{"formula": "orthorhombic Mg2Rh3In (1 0 0) surface", "sg": "#65", "xc": "r²SCAN", "surface energy [J/m2]": 1.7}
{"formula": "orthorhombic Hf3O3N2", "sg": "#63", "case": "Hf-site Ga (Ga_Hf)", "xc": "r2SCAN, against HSE06's band edges", "defect's donor level, below the conduction-band bottom [eV]": 3.54, "defect's acceptor level, above the valence-band top [eV]": 1.04, "defect's deepest level, from the nearer band edge [eV]": 1.04}
{"formula": "cubic Zr6PdZn", "sg": "#200", "xc": "r²SCAN", "density [g/cm³]": 7.26, "energy above competing phases [meV/atom]": 66, "cohesive energy [eV/atom]": 5.17, "states at Fermi level [per eV per atom]": 1.27}
{"formula": "FeB2O4", "sg": "P-1", "xc": "r2SCAN+U", "density [g/cm³]": 4.14, "energy above competing phases [meV/atom]": 17}
{"formula": "Ag2ZnSiSeS3", "sg": "Cm", "case": "(010) surface", "xc": "the study of adsorption in HSE06 (starting from r2SCAN's structures)", "adsorption energy of CO by HSE06 [eV]": -0.26}
{"formula": "Bi7FeSb24S48", "sg": "P1", "xc": "HSE06", "calculated band gap [eV]": 1.4}
{"formula": "cubic Ni16Ti7GeO32", "sg": "#215", "xc": "HSE06", "volume [Å³/atom]": 10}
{"formula": "Ba2Zr3S8", "sg": "C2/m", "xc": "r2SCAN+rVV10", "shear modulus [GPa]": 14, "Young's modulus [GPa]": 39}